1. Mo(110)/a-Al₂O₃/Mo(110) stack with 6.2 extra O atoms per nm², Mo vacancy (0.3 Å outside the electrode's outer plane; nearest its centre are O at 2.5 Å, O at 2.5 Å and O at 2.6 Å) in a stack: PBEsol on r2SCAN geometries (remark: atoms' shifts narrowly missed their lab check; one small model of the interface; the stack has a lower, rebuilt form) initial-state Mo 3d binding-energy shift caused by the defect (mean over 2 atoms 2.9 Å from the defect's centre) -0.09 eV, initial-state Mo 3d binding-energy shift caused by the defect (one atom 3.0 Å from the defect's centre) -0.09 eV, initial-state Al 2p binding-energy shift caused by the defect (one atom 3.2 Å from the defect's centre) -0.39 eV, initial-state Mo 3d binding-energy shift caused by the defect (mean over 3 atoms 3.3 Å from the defect's centre, the lower in value of 2 sorts there) -0.10 eV, initial-state Mo 3d binding-energy shift caused by the defect (one atom 3.3 Å from the defect's centre, the higher in value of 2 sorts there) -0.01 eV, initial-state O 1s binding-energy shift caused by the defect (one atom 3.5 Å from the defect's centre) -0.14 eV